{"compound": "GaAl3O6", "space_group": "R3, #146", "system": "+2.4% (0001) biaxial strain", "method": "PBE+D3", "electron effective mass [m_e]": 0.34}
{"compound": "GaScBN3", "space_group": "P3m1, #156", "system": "lattice fixed to that of GaAlBN3", "method": "PBE", "remark": "doubtful", "electron effective mass [m_e]": 1.50}
{"compound": "Pb2HfTiO6", "space_group": "R3m", "method": "r2SCAN", "electron effective mass [m_e]": 1.41}
{"compound": "potassium hexabromostannate(IV)", "space_group": "P4/mnc, #128", "method": "r2SCAN", "electron effective mass [m_e]": 0.50}
{"compound": "GeSiO4", "space_group": "P21", "method": "GLLB-SC", "electron effective mass [m_e]": 0.60}
{"compound": "TiMoN2O2", "space_group": "C2/m", "system": "-0.5% biaxial strain in the (010) plane", "method": "PBEsol", "electron effective mass [m_e]": 0.94}
{"compound": "yttrium oxide iodide", "space_group": "P4/nmm, #129", "system": "lattice fixed to that of BiOI", "method": "PBE+D3(BJ)", "electron effective mass [m_e]": 1.77}
{"compound": "β-silicon(IV) bromide", "system": "pressurized to 1 GPa", "method": "rev-vdW-DF2", "electron effective mass [m_e]": 0.58}
{"compound": "B2NP", "space_group": "Cmm2, #35", "system": "pressurized to 1 GPa", "method": "PBE+D3(BJ)", "electron effective mass [m_e]": 0.42}
{"compound": "BaPbSn2O6", "space_group": "P4/mmm, #123", "method": "LAK", "electron effective mass [m_e]": 0.27}
{"compound": "orthorhombic perovskite calcium hafnium oxide", "system": "+1.5% equibiaxial strain in (100), other strain components zero", "method": "LDA", "electron effective mass [m_e]": 0.78}
{"compound": "Hf3TiO8", "space_group": "I-42m, #121", "system": "+2.4% [110] uniaxial strain, lateral dimensions fixed", "method": "r2SCAN", "remark": "doubtful", "electron effective mass [m_e]": 2.79}
{"compound": "Li4SiGeO6", "space_group": "Cm, #8", "system": "under uniaxial strain of +1.2% in the [001] direction", "method": "vdW-DF2", "electron effective mass [m_e]": 0.64}
{"compound": "Mg2CdZn2O5", "space_group": "R3m", "method": "PBE", "electron effective mass [m_e]": 0.20}
{"compound": "ScYO3", "space_group": "R32, #155", "method": "PBEsol", "electron effective mass [m_e]": 2.14}
{"compound": "Ba2TiSnO6", "space_group": "Amm2, #38", "system": "under uniaxial strain of +2.4% in the [100] direction", "method": "WC", "electron effective mass [m_e]": 0.36}